DFT results

With DD-r2SCANH with spin-orbit coupling, we obtain for TlScO₃ (space group R3c) a theoretical bandgap energy of 2.91 eV.

With an optimally tuned hybrid (PBE-based), we obtain for Li2Nb4O11 (space group R3c) a tuned short-range exact-exchange admixture of 23.0 % and a spread of the Wannier function used for tuning of 1.14 Å².

Calculations on CaGaC3 (space group Pmmm) with r2SCAN meta-GGA yield a formation enthalpy of 0.03 eV per atom.

Calculations on CaYOsIr₃ (space group R3m) with r2SCAN meta-GGA yield a calculated density of 13.93 g/cm^3, a ΔE vs. competing phases of 27 meV/atom, an atomisation energy per atom of 6.49 eV per atom and a Fermi-level density of states of 0.77 per eV per atom.

Calculations on Nb₂PdTe₆ (space group P-31m) with r2SCAN+rVV10 (remark: the magnetic order is undecided) yield a net magnetic moment μ of 0.14 Bohr magnetons per atom.

Calculations on Ra3Bi4O12 (space group Cmmm) with DFT (PBEsol) yield a calculated density of 8.88 g/cm^3, a ΔE vs. competing phases of 18 meV/atom and a Fermi-level density of states of 0.10 per eV per atom.

With r2SCAN meta-GGA, we obtain for Ti₃N₅ (space group I4/m) a net magnetic moment μ of 0.00 Bohr magnetons per atom.

With PBEsol, with HSE06's band energies, we obtain for SnSe₂ (space group R-3m) (carriers: electrons) a mobility of electrons along the most favourable axis, calculated with full matrix elements of 150 cm2/V·s, an electron mobility μe parallel to the basal plane of 150 cm2/V·s, an electron weighted mobility μw (mobility × DOS mass^(3/2)) of 87 cm2/V·s, an electron momentum relaxation time of 26 fs, an absolute value of the Seebeck coefficient S at n = 10¹⁸ cm⁻³ (n-type, same model) of 420 μV/K and a DOS effective mass m*d of electrons with HSE06 band energies of 0.74 m_0.